Computed values

According to r2SCAN+U+rVV10, Ni2Ge(BO3)2 (R-3) has an electron mass (in the ab plane) of 9.6 m_e and an electron mass (along c) of 24 m_e.
According to r2SCAN, Pt<sub>3</sub>CaO<sub>6</sub> (Cmmm) has an electron mass (along c) of 1.5 m_e, an electron mass (along a) of 2.1 m_e and an electron mass (along b) of 4.6 m_e.
At the r2SCAN+rVV10 level, AlCa<sub>2</sub>O<sub>3</sub>Br (P4/nmm) shows an electron mass (in the ab plane) of 0.61 m_e and an electron mass (along c) of 41 m_e.
According to r2SCAN, CoAgSe<sub>2</sub> (R3m) has an electron mass (in the ab plane) of 0.35 m_e and an electron mass (along c) of 0.33 m_e.
At the r2SCAN level, ScAgSi<sub>2</sub>O<sub>6</sub> (C2/c) shows an electron mass (at 28° from [101]) of 0.45 m_e, an electron mass (at 6° from [10−1]) of 0.53 m_e and an electron mass (along b) of 0.55 m_e.
At the r2SCAN level, WLi<sub>4</sub>O<sub>5</sub> (P-1) shows an electron mass (at 29° from the normal to the ab plane) of 2.4 m_e, an electron mass (at 22° from a) of 3.7 m_e and an electron mass (at 28° from b) of 5.1 m_e.
According to r2SCAN+rVV10, Bi<sub>3</sub>Ba<sub>6</sub>Sb (P2<sub>1</sub>/c) has an electron mass (at 13° from the normal to the ab plane) of 0.19 m_e, an electron mass (at 13° from a) of 0.21 m_e and an electron mass (along b) of 0.23 m_e.
At the r2SCAN level, VCuF<sub>6</sub> (I4/mmm) shows an electron mass (in the ab plane) of 0.83 m_e.
At the r2SCAN level, Cu<sub>3</sub>Y<sub>2</sub>RbS<sub>5</sub> (Cmcm) shows an electron mass (along a) of 0.32 m_e, an electron mass (along c) of 2.0 m_e and an electron mass (along b) of 2.0 m_e.
According to r2SCAN+rVV10, AuSbSe<sub>2</sub> (R-3m) has an electron mass (in the ab plane) of 0.22 m_e and an electron mass (along c) of 0.29 m_e.
According to r2SCAN+rVV10, Ba2MnHfTe5 (Cmc2_1) has an electron mass (along a) of 0.18 m_e, an electron mass (along c) of 1.1 m_e and an electron mass (along b) of 3.3 m_e.
According to r2SCAN+rVV10, C<sub>6</sub>H<sub>8</sub>ClN<sub>3</sub>O<sub>2</sub> (P2<sub>1</sub>/c) has an electron mass (along c) of 20 m_e, an electron mass (normal to the bc plane) of 23 m_e and an electron mass (along b) of 26 m_e.
At the r2SCAN+rVV10 level, BeCd<sub>4</sub>Te<sub>5</sub> (I-4) shows an electron mass (in the ab plane) of 0.13 m_e and an electron mass (along c) of 0.13 m_e.
At the r2SCAN level, TlNaKF<sub>5</sub> (C2/c) shows an electron mass (at 9° from c) of 0.75 m_e, an electron mass (at 9° from the normal to the bc plane) of 0.91 m_e and an electron mass (along b) of 0.94 m_e.
At the r2SCAN+rVV10 level, CdLaRbSe<sub>3</sub> (Cmcm) shows an electron mass (along a) of 0.24 m_e, an electron mass (along c) of 0.28 m_e and an electron mass (along b) of 0.40 m_e.
At the r2SCAN level, LaNdN2 (R-3m) shows an electron mass (in the ab plane) of 0.18 m_e and an electron mass (along c) of 0.19 m_e.
At the r2SCAN level, Ba3Pb2(BO3)3Br (C2221) shows an electron mass (along b) of 1.6 m_e, an electron mass (along c) of 3.7 m_e and an electron mass (along a) of 25 m_e.
According to r2SCAN, Ti<sub>2</sub>Y<sub>2</sub>SiO<sub>9</sub> (C2/m) has an electron mass (along b) of 0.94 m_e, an electron mass (at 4° from the normal to the ab plane) of 31 m_e and an electron mass (at 4° from a) of 42 m_e.
At the r2SCAN+rVV10 level, C<sub>16</sub>H<sub>14</sub>N<sub>2</sub>O<sub>10</sub> (P-1) shows an electron mass (at 5° from [110]) of 2.4 m_e, an electron mass (at 7° from [1−10]) of 4.0 m_e and an electron mass (at 5° from the normal to the ab plane) of 18 m_e.
According to r2SCAN, Eu<sub>2</sub>BaSi<sub>3</sub>O<sub>10</sub> (P2<sub>1</sub>/m) has an electron mass (along b) of 23 m_e and an electron mass (at 5° from c) of 38 m_e.
At the r2SCAN+U level, WCoGdNaO<sub>6</sub> (P2<sub>1</sub>) shows an electron mass (along b) of 4.3 m_e and an electron mass (along a) of 12 m_e.
According to r2SCAN+rVV10, Al(NO3)(SeO4)·7H2O (P-1) has an electron mass (at 3° from the normal to the ac plane) of 4.5 m_e and an electron mass (at 2° from a) of 26 m_e.
According to r2SCAN, GaLa<sub>3</sub>O<sub>6</sub> (Cmc2<sub>1</sub>) has an electron mass (along a) of 0.63 m_e, an electron mass (along b) of 0.72 m_e and an electron mass (along c) of 0.85 m_e.
According to r2SCAN, CaLaGa3O7 (P21) has an electron mass (at 15° from the normal to the bc plane) of 0.43 m_e and an electron mass (across that direction) of 0.42 m_e.